PBEsol run on Co (space group P6_3/mmc), [-12-10] step (for a miscut toward (0001)) on the (10-11) surface, 8-fold coordinated Co atom (cutoff 2.92 Å) on the unreconstructed (20-23) vicinal surface, monolayer-high steps, 10.0 Å wide terraces with closely spaced top two planes, edge termination second lowest in PBEsol energy, with 7-fold coordinated Co as its least coordinated atom finished: atomic shift from the bulk-truncated position perpendicular to the vicinal plane (positive toward the vacuum) = -0.05 Å, mean bond strain with respect to the bulk crystal = -0.8 %, occupied d-band center relative to the Fermi level = -2.00 eV, local magnetic moment = 1.77 μ_B